Computed values

Q: What does GGA-PBEsol give for LiCd in Pm-3m?
A: The density is 5.746 g/cm³, the mean distance to the nearest neighbour is 2.819 Å, the lattice constant a is 3.255 Å and the mean distance from the Cd site to its 8 nearest neighbours is 2.819 Å.

Q: What does HSE give for HfZrO4 in P4/nbm, #125?
A: The calculated smallest direct gap is 5.536 eV.